When Ni3Fe (Cu3Au type, Pm-3m) is measured, the saturation moment per atom is 1.2 μB (ordered, approximate). We ran DFT (r2SCAN) on Ni3Fe intermetallic (Pmmn) and found that its magnetic moment is 1.3 μB/atom.
We ran DFT-PBE on lead titanium tantalum oxide (Pb2TiTaO6) (P4/mmm) and found that its magnetic moment is 0.1 μB/atom.
We ran DFT-PBE on bismuth ruthenium iron oxide (Bi2RuFeO6) (R3) and found that its magnetic moment is 0.5 μB/atom.
We ran RPBE on iron cobalt boride (Fe3CoB4) (Pm) and found that its magnetic moment is 0.4 μB/atom.
In the lab, unstrained FeCoMnNi (fcc, Fm-3m) shows a saturation moment per atom of 0.19 μB (as-cast, not at 0 K). We ran LDA (VWN) on FeCoMnNi intermetallic (Pmmm) (in the FeCoPtNi lattice) and found that its magnetic moment is 1.5 μB/atom.
When vanadium tin sulfide (VSnS4) (P-3m1) (ε_[1-100] = +1%, uniaxial) is calculated with DFT (LDA), the magnetic moment is 0.2 μB/atom.
We ran DFT (r2SCAN) on manganese titanium vanadium oxide (Mn4TiVO8) (P1) and found that its magnetic moment is 0.1 μB/atom.
When Sr2CoWO6 (P21/c) is calculated with DFT (r2SCAN), the magnetic moment is 0.3 μB/atom.
In experiments on unstrained Ni0.75Mn0.25 (Pm-3m), the saturation moment per atom is 1.02 μB (atomically ordered). When L12 Ni3Mn (Pm-3m) (biaxially strained by +1% in the (111) plane) is calculated with DFT-PBE, the magnetic moment is 1.2 μB/atom.
When GdAgAl3 intermetallic (I4mm) is calculated with PW91, the magnetic moment is 1.4 μB/atom.
We ran DFT (r2SCAN) on lanthanum manganese fluoride (LaMnF6) (P42/mcm) and found that its magnetic moment is 0.5 μB/atom.
When Fe2PBi (P-6m2) (at 7.5 GPa) is calculated with DFT-PBEsol, the magnetic moment is 0.5 μB/atom.
We ran DFT-PBEsol on CoPtAl (P3m1) and found that its magnetic moment is 0.2 μB/atom.
We ran PW91 on MnFe2 intermetallic (Fmmm) (sheared by +4.5% between the [001] and [100] axes) and found that its magnetic moment is 1.8 μB/atom.
When K2CrAuF8 (Immm) is calculated with PBE+U, the magnetic moment is 0.2 μB/atom.
When manganese platinum silver germanide (MnPtAgGe) (F-43m) is calculated with DFT-PBE, the magnetic moment is 1.0 μB/atom.
When lead iron zirconium oxide (PbFeZr2O6) (P4/mmm) (in the PbCaZr2O6 lattice) is calculated with DFT-PBEsol, the magnetic moment is 0.4 μB/atom.
We ran DFT (r2SCAN) on rubidium nickel zinc fluoride (Rb3Ni2ZnF9) (P4/mmm) and found that its magnetic moment is 0.0 μB/atom.
We ran revTPSS on VCuCl2F (C2/m) (under 1.5 GPa) and found that its magnetic moment is 0.0 μB/atom.
We ran DFT (r2SCAN) on calcium iron fluoride (Ca2FeF6) (Cmce) and found that its magnetic moment is 0.0 μB/atom.
Measurements on FeB (Pnma) find a saturation moment per atom of 0.56 μB (extrapolated to 0 K). When B27 FeB (ferromagnetically ordered) is calculated with PW91, the magnetic moment is 0.6 μB/atom.
We ran DFT-PBEsol on spinel CuGa2O4 (Fd-3m) (remark: not the ground state) and found that its magnetic moment is 0.0 μB/atom.
When Fe2Co3Pt (Cmmm) is calculated with DFT-PBEsol, the magnetic moment is 1.8 μB/atom.
Experiment gives unstrained GdCo5 (hexagonal, P6/mmm) a saturation moment per atom of 0.2 μB (0 K). When CaCu5-type GdCo5 (ε_[0001] = -1.5%, uniaxial) is calculated with LAK, the magnetic moment is 2.6 μB/atom.